| crystal | theory | remark | closest Co separation at the diffusion saddle point (lowest-barrier hop) [angstrom] | height above the topmost atom of the clean surface at the saddle point of the lowest-barrier hop [angstrom] | Bader charge at the transition state for the most favourable hop [e] | absolute Hirshfeld spin moment of the adatom at the saddle point of the easiest hop [Bohr magnetons] |
|---|---|---|---|---|---|---|
| a single Mo adatom on Co(0001) with Mn in a quarter of its top layer | RPBE | the added element's arrangement is assumed | 2.25 | 1.36 | 0.26 | 1.37 |